DFT results

| compound | symmetry | system | functional | remark | result |
|---|---|---|---|---|---|
| CoSi₂ | #225 | ruthenium diffusion via vacancies, on the Co sublattice, in a pair with one Co vacancy | RPBE on r²SCAN geometries | not checked against measurements; an upper bound; activation energies built on it missed their lab check | migration barrier (in all three dimensions) 2.10 eV; top of the highest hop in which the guest moves (above the lowest guest-vacancy pair) 2.10 eV |
| amorphous In-Ga-Zn oxide (In:Ga:Zn = 1:3:2) | - | Ga atom (neighbours O at 1.83, 1.86, 1.88 and 1.93 Å; nearest metal Zn at 2.79 Å; 3.61 Å from the defect) at interstitial H (charge 0; as H on metal; nearest metals Zn at 1.7 Å, Ga at 2.8 Å, Ga at 2.8 Å, Zn at 3.0 Å and Zn at 3.1 Å) | DFT (r2SCAN) | a learned potential made the glass; the structure isn't a minimum in HSE06; this form is never the stable one in HSE06 | net s spin on the atom (in its PAW sphere) -0.002 electrons; net p spin on the atom (in its PAW sphere) -0.001 electrons; net d spin on the atom (in its PAW sphere) 0.001 electrons |
| V_O filled by one H in low-density amorphous InGaZnO₄ (mass density 5.53 g/cm³) | - | 3-site average, 1 Ga + 2 Zn coordination, E_F = E_C, ½O₂ and ½H₂ references | hybrid DFT (HSE06) | a learned potential made the glass; not checked against measurements; some of its traps are shallow in r2SCAN, and may ionise in a larger cell | formation energy (charge -1) 4.57 eV |
| gas-phase dissociation SeEtF → SeEt + F | - | - | ωB97M-V//ωB97X-D3(BJ) | not checked against measurements | bond dissociation energy at 0 K 3.48 eV |
| Ag in place of one Ir atom 0.7 Å below the stepped Ir(211) surface | - | - | BEEF-vdW on rescaled rev-vdW-DF2 geometries | the same calculation in rev-vdW-DF2 missed its lab check on pure metals | substitution energy (Ag taken from solid Ag, Ir returned to solid Ir) 0.24 eV; segregation energy (from the like site 4.6 Å deep, negative if this site is favored) -1.41 eV |
| complexation reaction [Sn(H₂O)₅]²⁺ + Cl⁻ → [SnCl(H₂O)₃]⁺ + 2 H₂O in water | - | - | PBE0-D3(BJ)/SMD//B3LYP-D4 with 12 explicit outer waters | the same calculation in ωB97M-V/SMD missed its lab check; the method's mean absolute error on like measurements is 2.2 log units | log10 of the binding constant at 25 °C -0.7 |
| gas-phase reaction Zr(NMe2)4(AsH3) → Zr(NMe2)4 + AsH3 | - | - | PBE0-D3(BJ) | not checked against measurements; a ligand is only loosely held | bond dissociation enthalpy at 298 K 16.0 kJ/mol; reaction entropy at 298 K and 1 bar 125 J/(mol K) |
| stack of α-In2Se3-type Ga2Se3 (fourfold side up), α-In2Se3-type Ga2Se3 (fourfold side down) and α-In2Se3-type Ga2Se3 (fourfold side down) (bottom to top) in AcBbA BcCaB CaAbC stacking | - | anion positions in capital letters, lowest atomic plane first | HSE06 on r²SCAN+rVV10 geometries | not checked against measurements | share of the conduction band minimum on layer 2 from the bottom 47 %; share of the conduction band minimum on layer 3 from the bottom 2 % |
| Li/V co-substituted AlN in the layered hexagonal phase, kept flat, with cation-site fractions of 16.7% and 16.7%, respectively | - | zero pressure, one Al₃₂Li₈V₈N₄₈ SQS | DFT (LDA) | the same calculation in HSE06 missed its lab check; an electronic state is unsure; a structure has almost no gap, so the k-mesh may be too coarse | calculated band gap (counting any defect levels) 0.0 eV |
| amorphous SiO2 with 4.1 OH per nm² | - | reaction O-H* + O-BCl2* → (O)2BCl* + HCl (later ligand exchange; following O-H* + BCl3 → O-BCl2* + HCl; the grafted B is bonded to one O and one OH of the surface), 1.45 nm² cell | ωB97M-V//r²SCAN+rVV10 | not checked against measurements; one patch of a glass that a learned potential made | reaction energy (to the separated products) -0.08 eV; reaction energy (to the adsorbed products, before desorption) -0.30 eV; desorption energy of the gaseous product 0.22 eV |
| LaNi₂Sn₂ | #129 | r2SCAN-optimized geometry | r²SCAN + SOC + Boltzmann transport with a constant mean free path | not checked against measurements | transverse orbital magnetoresistance Δρ/ρ (averaged over three axes, with field times mean free path at 100 T nm) 2.3 %; transverse orbital magnetoresistance Δρ/ρ (averaged over three axes, with field times mean free path at 1000 T nm) 51 %; longitudinal orbital magnetoresistance Δρ/ρ (averaged over three axes, with field times mean free path at 100 T nm) 0.76 %; longitudinal orbital magnetoresistance Δρ/ρ (averaged over three axes, with field times mean free path at 1000 T nm) 11 % |
| bare Ru(0001) | - | bis(ethylcyclopentadienyl)ruthenium adsorbed on a full inhibitor layer of aniline (bound by aniline → C6H6N* + ½ H2; 1.9 per nm²), 1.57 nm² cell | r²SCAN+rVV10 | - | shortest distance from the molecule's H to the surface's Ru 2.76 Å; height of the precursor's Ru above the undisturbed layer's top heavy atom 3.2 Å; net Bader charge of the adsorbed molecule -0.05 e |